First-principles data

## orthorhombic ZrCoP (Pnma)
DFT (r2SCAN) results
theoretical density: 7.27 g/cm^3
formation energy ΔEcp relative to the most competing phases: -66 meV atom⁻¹
cohesive energy: 5.74 eV per atom
electronic DOS g(EF): 0.14 per eV per atom